Simulation summary

[transition-state theory on HSE06-D3(BJ)//r2SCAN+rVV10] amorphous Si3N4 film surface with NH2 and NH site densities of 4.3 and 4.3 nm⁻², respectively, WF6 adsorbed on a full inhibitor layer of acetylacetone (enol) (bound by Hacac + NH2* → C5H7O2* + NH3; 3.4 per nm²), less one molecule per cell,, 1.16 nm² cell, gas at 10 Pa (remark: not checked against measurements; one patch of a glass that a learned potential made; the slab has a lower form; with estimated vibrations): log10 θ_eq of the intact molecule at 400 °C, neglecting reactions = -9.4
[transition-state theory on rev-vdW-DF2//r2SCAN+rVV10] bare TiN(100), HfI4 adsorbed, 1.16 nm² cell, gas at 10 Pa (remark: not checked against measurements): log10 θ_eq of the intact molecule at 250 °C, neglecting reactions = 0.0
[transition-state theory on optB88-vdW//r2SCAN+rVV10] pristine Ru(0001), (2,4-dimethylpentadienyl)(ethylcyclopentadienyl)ruthenium adsorbed on a full inhibitor layer of 3-hexyne (bound by hexyne → C6H9* + ½ H2; 3.2 per nm²), less one molecule per cell,, 1.57 nm² cell, gas at 10 Pa (remark: not checked against measurements; with estimated vibrations): log10 θ_eq of the intact molecule at 250 °C, neglecting reactions = -8.2
[transition-state theory on HSE06-D3(BJ)//r2SCAN+rVV10] 2×1-reconstructed Ge(100) with both atoms of each dimer terminated by one H apiece, PCl3 adsorbed, 1.28 nm² cell, gas at 10 Pa (remark: not checked against measurements): log10 θ_eq of the intact molecule at 250 °C, neglecting reactions = -8.4
[transition-state theory on optB88-vdW//r2SCAN+rVV10] amorphous SiO2 film surface with an areal OH density of 4.1/nm², bis(ethylbenzene)molybdenum adsorbed on a full inhibitor layer of bis(dimethylamino)dimethylsilane (bound by SiMe2(NMe2)2 + H* → SiC4H12N* + C2H7N; 2.1 per nm²), less one molecule per cell,, 1.45 nm² cell, gas at 10 Pa (remark: not checked against measurements; one patch of a glass that a learned potential made; the reference layer relaxed to a lower form; the slab has a lower form; with estimated vibrations): log10 θ_eq of the intact molecule at 250 °C, neglecting reactions = -3.2
[transition-state theory on optB88-vdW//r2SCAN+rVV10] pristine W(110), MoO2Cl2 adsorbed on a full inhibitor layer of trimethoxy(propyl)silane (bound by Si(nPr)(OMe)3 → SiC5H13O2* + CH2O* + ½ H2; 2.0 per nm²), 1.48 nm² cell, gas at 10 Pa (remark: not checked against measurements; the adsorbed precursor is ionized, so this holds only at about one per cell; the reference layer relaxed to a lower form; with estimated vibrations): log10 θ_eq of the intact molecule at 400 °C, neglecting reactions = -3.6
[transition-state theory on r2SCAN+rVV10] pristine Mo(110), MoO2Cl2 adsorbed on a full inhibitor layer of hexafluoroacetylacetone (enol) (bound by Hhfac → C5HO2F6* + ½ H2; 2.6 per nm²), 1.54 nm² cell, gas at 10 Pa (remark: not checked against measurements; it binds more strongly between the inhibitors; with estimated vibrations): log10 θ_eq of the intact molecule at 400 °C, neglecting reactions = -10.1
[transition-state theory on optB88-vdW//r2SCAN+rVV10] pristine Cu(111), hexanethiol adsorbed, 0.88 nm² cell, gas at 10 Pa (remark: not checked against measurements; crowded by its periodic images): log10 θ_eq of the intact molecule at 250 °C, neglecting reactions = -2.6
[transition-state theory on rev-vdW-DF2//r2SCAN+rVV10] bare C54 TiSi2(001) surface, tetrakis(dimethylamido)hafnium adsorbed on a full inhibitor layer of acetic acid (bound by AcOH → C2H3O2* + H*; 3.2 per nm²), less one molecule per cell,, 1.57 nm² cell, gas at 10 Pa (remark: not checked against measurements; the slab has a lower form; with estimated vibrations): log10 θ_eq of the intact molecule at 250 °C, neglecting reactions = -6.2
[transition-state theory on rev-vdW-DF2//r2SCAN+rVV10] pristine Ir(111), MoCl5 adsorbed, 1.02 nm² cell, gas at 10 Pa (remark: this method missed its lab check on desorption): log10 θ_eq of the intact molecule at 250 °C, neglecting reactions = 0.0
[transition-state theory on HSE06-D3(BJ)//r2SCAN+rVV10] amorphous Al2O3 film surface with an areal OH density of 7.2/nm², Mo(CO)6 adsorbed on a full inhibitor layer of pyridine (bound by pyridine → pyridine*; 0.9 per nm²), 1.11 nm² cell, gas at 10 Pa (remark: not checked against measurements; one patch of a glass that a learned potential made; the slab has a lower form; with estimated vibrations): log10 θ_eq of the intact molecule at 250 °C, neglecting reactions = -3.8
[transition-state theory on HSE06-D3(BJ)//r2SCAN+rVV10] amorphous HfO2 with 6.7 OH per nm², (cyclopentadienyl)tris(dimethylamido)hafnium adsorbed on a full inhibitor layer of butylamine (bound by BuNH2 + OH* → C4H10N* + H2O; 4.2 per nm²), 1.19 nm² cell, gas at 10 Pa (remark: not checked against measurements; one patch of a glass that a learned potential made; with estimated vibrations): log10 θ_eq of the intact molecule at 250 °C, neglecting reactions = -8.0